Q: What does HSE06 give for a (001)-cut slab of RuCaO₃ (about 8 Å thick, with Se for the outermost O)?
A: The density of states within about 0.2 eV of the Fermi level is 0.107 states/eV per atom, the spin polarisation near the Fermi level is -100 % and the largest spin moment on one atom is 1.022 μB.

Task: estimate the PBEsol result for the (110) surface of TaNi4Al5 [P4/mmm] (6.0 Å film) (remark: doubtful).
Answer: density of states within about 0.2 eV of the Fermi level 0.592 states/eV per atom

Task: estimate the N12 result for an atomically thin sheet of BiScTe₃ (remark: doubtful).
Answer: ionization potential 5.52 eV

Q: What does PBEsol give for a Re atom occupying a Cu lattice site in stannite SnZnCu₂Se₄ (1 in 8) (remark: doubtful: the moment doesn't fit the electron count, so bands are partly filled on this k-mesh)?
A: The theoretical gap between filled and empty levels is 0.000 eV.

Task: estimate the SG4 result for orthorhombic BiYO₂Se [Cmcm, no. 63].
Answer: volume 17.5 Å³ per atom

Task: estimate the vdW-DF-cx result for orthorhombic BiCuO₃(100) [Pnma, no. 62] (9.9 Å film).
Answer: work function 5.46 eV

Task: estimate the SOGGA result for a neutral In vacancy (site 1 of 2) in rhombohedral In₂CdGeO₆ [R3, no. 146] (40-atom cell).
Answer: net spin moment of the cell 2.999 μB and largest spin moment on one atom 0.454 μB

Q: What does PET-OMat-S (machine-learned potential) give for rhombohedral BiInSe₂(101̄0) [R3̄m, no. 166] (8.5 Å film)?
A: The surface energy is 0.29 J/m².

Q: What does r2SCAN give for rhombohedral Bi₂YLa(112̄0) [R3̄m, no. 166] (6.8 Å film)?
A: The surface energy is 1.03 J/m².

Task: estimate the BEEF-vdW result for a neutral Zn vacancy (site 2 of 3) in rhombohedral ZnO [R3m, no. 160] (24-atom cell) (remark: doubtful: the moment doesn't fit the electron count, so bands are partly filled on this k-mesh).
Answer: net spin moment of the cell 1.811 μB and largest spin moment on one atom 0.326 μB

Task: estimate the r2SCAN result for the (111) surface of CrRh3 [Pm-3m] (6.5 Å film).
Answer: work function 4.81 eV

Task: estimate the HSE06 result for monoclinic NbLuO₄ [C2/m, no. 12].
Answer: volume 14.8 Å³ per atom

Q: What does LDA give for a neutral Sn vacancy in rhombohedral ZnSnGe₂O₆ [R3, no. 146] (40-atom cell, from the pure elements) (remark: doubtful: it includes the strain energy of another functional's geometry)?
A: The defect formation energy is -2.55 eV.

Task: estimate the r2SCAN result for a (100)-cut slab of BiIn₃Ba (about 7 Å thick, with Ga for the outermost In).
Answer: work function 3.20 eV

Q: What does PBEsol give for a Sc atom occupying a Nd lattice site in NaCl-type NdP (1 in 16) (remark: doubtful)?
A: The substitution energy is 0.12 eV.

Q: What does HSE06 give for trigonal Sn₂SrSe₃(101̄0) [P3̄m1, no. 164] (3.7 Å film)?
A: The theoretical smallest direct gap is 1.077 eV.

Q: What does HSE06 give for monoclinic Mo₁₀Ta(110) [C2/m, no. 12] (4.1 Å film)?
A: The theoretical band gap is 0.00 eV.

Task: estimate the LDA result for tetragonal SnAuCu(100) [I4/mmm, no. 139] (4.1 Å film).
Answer: surface energy 1.37 J/m²

Task: estimate the PET-OMat-S (machine-learned potential) result for a Cd atom occupying a Ti lattice site in tetragonal TiPbO₃ [P4mm, no. 99] (1 in 8).
Answer: substitution energy 8.11 eV

Q: What does r2SCAN give for PtAg8 [I4/mmm]?
A: The density is 11.50 g/cm³, the mean distance to the nearest neighbour is 2.854 Å, the lattice constant a is 8.625 Å, the lattice constant c is 4.107 Å and the mean distance from Ag to its 12 nearest neighbours is 2.887 Å.

Q: What does TM give for KAgReBrCl5 [P1]?
A: The largest spin moment on one atom is 2.320 μB.

Task: estimate the HSE06 result for the (11-20) surface of Ni3C [P6322] (11.3 Å film).
Answer: work function 4.61 eV

Task: estimate the PBEsol result for N substituting for C (site 2 of 6) in Ti2Ta2AlC3 [P3m1] (16.7% N).
Answer: density of states within about 0.4 eV of the Fermi level 0.311 states/eV per atom

Task: estimate the PBEsol result for cubic Cu₃AsS₄ [P4̄3m, no. 215].
Answer: density of states within about 0.4 eV of the Fermi level 0.400 states/eV per atom

Task: estimate the HSE06 result for an Er atom occupying an Ag lattice site in chalcopyrite AlAgS₂ [I4̄2d, no. 122] (1 in 8) (remark: doubtful).
Answer: net spin moment of the cell 2.001 μB and largest spin moment on one atom 2.051 μB

Task: estimate the r2SCAN result for a P atom occupying an O lattice site (site 3 of 3) in triclinic LiK₂BO₃ [P1, no. 1] (1 in 18).
Answer: substitution energy 5.86 eV

Task: estimate the r²SCAN+SOC result for the (101) surface of Nb4ZnSi [P4/mcc] (7.8 Å film).
Answer: work function 4.02 eV

Q: What does LDA give for a neutral Cd vacancy (site 2 of 4) in rhombohedral Zn₃Cd₄S₆Se [R3m, no. 160] (42-atom cell, from the pure elements) (remark: doubtful: it includes the strain energy of another functional's geometry)?
A: The defect formation energy is 3.95 eV.

Q: What does r2SCAN give for triclinic Pt₃PdTe₇Se [P1, no. 1] (remark: doubtful: differences from other cells or methods may come from unequal k-meshes, smearings or other settings)?
A: The bulk modulus is 95 GPa.

Task: estimate the r2SCAN result for Cd substituting for In in Ba3InSe4Cl [I4/mcm] (1 in 4).
Answer: lattice constant a 8.594 Å, lattice constant c 15.24 Å, mean distance from the doped site to its 4 nearest neighbours 2.594 Å and change in volume per atom -0.066 %

Task: estimate the HSE06 result for neutral H in an interstitial position in rhombohedral Hf₂S₃ [R3̄, no. 148] (30-atom cell, S-rich) (remark: doubtful: it includes the strain energy of another functional's geometry).
Answer: defect formation energy 0.41 eV

Q: What does HSE12 give for orthorhombic HgCu₂GeSe₂Te₂(110) [Fmm2, no. 42] (6.0 Å film)?
A: The theoretical smallest direct gap is 1.595 eV.